First-principles data

1. Pd4CuSn (space group C2/m): DFT (r2SCAN) electrons per atom (filled shells, Sn 5p) 2.6, band centre from the Fermi level (filled shells, Sn 5p) -4.22 eV
2. Sr2Zn3AlGe4 (space group P-4m2): DFT (r2SCAN) electrons per atom (filled shells, Ge 4p) 3.7, band centre from the Fermi level (filled shells, Ge 4p) -3.12 eV
3. TiVCrMn (space group P4mm): DFT (r2SCAN) electrons per atom (filled shells, Ti 3d) 2.9, band centre from the Fermi level (filled shells, Ti 3d) -1.63 eV, electrons per atom (filled shells, V 3d) 3.9, band centre from the Fermi level (filled shells, V 3d) -1.70 eV, electrons per atom (filled shells, Cr 3d) 5.2, band centre from the Fermi level (filled shells, Cr 3d) -1.72 eV
4. Mg6RhPd2 (space group P-3m1): DFT (r2SCAN) electrons per atom (filled shells, Rh 4d) 9.0, band centre from the Fermi level (filled shells, Rh 4d) -2.05 eV, electrons per atom (filled shells, Pd 4d) 9.7, band centre from the Fermi level (filled shells, Pd 4d) -3.32 eV